Computed values

Crystal	Case	Theory	Remark	Result
gaseous HfF4(PH3)⁻	doublet, anion of: tetrafluoro(phosphine)hafnium	ωB97X-D3(BJ)	-	highest Hirshfeld spin population on one F atom 0.03; Hirshfeld spin population on the phosphine ligand 0.53
methylated amorphous SiO2 with 2.8 Si-CH3/nm² and 1.4 OH/nm² (model of SiOCH)	hexanethiol adsorbed, 1.45 nm² surface unit cell	transition-state theory on r2SCAN+rVV10	not checked against measurements; one patch of a glass that a learned potential made; the slab may have a lower form	Arrhenius activation energy of molecular desorption (250 °C) 0.75 eV; log10 of the prefactor of molecular desorption in s⁻¹ (250 °C) 17.7; log10 of the rate constant of molecular desorption in s⁻¹ (150 °C) 8.7; log10 of the rate constant of molecular desorption in s⁻¹ (250 °C) 10.4; log10 of the rate constant of molecular desorption in s⁻¹ (350 °C) 11.6; log10 of the rate constant of molecular desorption in s⁻¹ (450 °C) 12.4